Computed values

* fluorite-type CoSi2, Mg–vacancy defect pair (Mg_{Co}–V_{Co}), minimum-energy geometry along the jump path: r2SCAN meta-GGA (remark: not checked against measurements) relaxation volume 9.3 Å3
* the reaction Ni(iPr-amd)2* → Ni(CH3CH(CH3)NC(CH2)NCH(CH3)CH3)(iPr-amd)* + H* on Ni/Si-terminated NiSi(111) precovered with 2.6 Si per nm², 1.54 nm² cell, iPr-amd: N,N'-diisopropylacetamidinate: r²SCAN+rVV10//rev-vdW-DF2 (remark: the same calculation in rev-vdW-DF2 missed its lab check on clean surfaces' barriers) E_TS relative to the gas-phase reactant -1.05 eV
* scission of CH2CHCCH* into CH2CHCC* and H* on the (011) face of PtSi terminated by Si (axes b < a < c): harmonic transition-state theory on rev-vdW-DF2 (remark: this method missed its lab check on barriers; the surface itself rearranges) log10 of the reverse reaction rate per site in s⁻¹ at unit coverages and 300 °C 2.7
* pristine iridium (111) substrate, surface Ir atom (bonded to 9 Ir, and to O of the adsorbate; 0.1 Å above the adsorbate-free surface's top heavy atom) beside intact adsorbed MoO2Cl2, coverage 0.98 × 10¹⁴ cm⁻²: r²SCAN ΔSCF on r²SCAN+rVV10 geometries (remark: its lab check passed, but had no case like this; partly dissociated, with a bond stretched by over 18%; at best metastable, as a reacted form is lower) Ir 4f7/2 core-electron binding energy (CEBE) from E_F on a scale anchored to one measured line 60.76 eV, Ir 4f7/2 BE shift from the substrate signal -0.05 eV, initial-state component of the Ir 4f7/2 binding energy shift with respect to the substrate line -0.07 eV, final-state contribution to the Ir 4f7/2 core-level shift relative to the substrate peak 0.02 eV